Computed values

Compound  Space group  Method  Energy separation to the next valence band of the same spin [eV]
NaIrCl6  C2/c  r²SCAN+rVV10  0.13